Computed values

An O atom (bonded to 1 In, 1 Ga and 1 Zn; 3.67 Å from the defect) at interstitial H (charge -1; as H on metal; nearest metals Zn at 1.7 Å, In at 1.9 Å, Zn at 2.9 Å, In at 2.9 Å and In at 3.4 Å) in amorphous InGaZnO4 of low density (5.53 g/cm³) was studied in r²SCAN (remark: not checked against measurements; a learned potential made the glass; usually not the lowest form at this charge; without the cell's charged background, about 0.2 eV higher per unit of positive charge; with the core hole its sign may differ), where its initial-state O 1s binding-energy shift (relative to its element's mean in the defect-free film) equals 0.07 eV and its initial-state O 1s binding-energy shift (relative to the same atom without the defect) equals 0.04 eV.

Within r²SCAN, an O atom (bonded to 3 In; 3.35 Å from the defect) at interstitial H (charge +1; as a hydroxyl; nearest metals In at 2.6 Å, In at 2.7 Å, In at 2.7 Å, Ga at 2.9 Å and In at 3.0 Å) in amorphous In-Ga-Zn-O (In:Ga:Zn = 10:1:1) (remark: not checked against measurements; a learned potential made the glass; without the cell's charged background, about 0.2 eV higher per unit of positive charge; with the core hole its sign may differ) is found to have an initial-state O 1s binding-energy shift (relative to its element's mean in the defect-free film) of -0.31 eV and an initial-state O 1s binding-energy shift (relative to the same atom without the defect) of 0.06 eV.